1. amorphous SiO2 with 4.1 OH per nm², reaction [C4H7O2]* + HfCp(NMe2)3 → NMe2* + [C4H7O2]Hf(C5H5)(NMe2)2 (HfCp(NMe2)3 = (cyclopentadienyl)tris(dimethylamido)hafnium) at a full inhibitor layer of butanoic acid (bound by nPrCOOH + OH* → C4H7O2* + H2O; 3.4 per nm²), 1.45 nm² cell: ωB97M-V//r2SCAN+rVV10 (remark: not checked against measurements; from a constrained structure, not a true saddle; one patch of a glass that a learned potential made; the slab has a lower form) transition-state energy (relative to the separated reactants) 0.89 eV, activation barrier (from the adsorbed state) 1.86 eV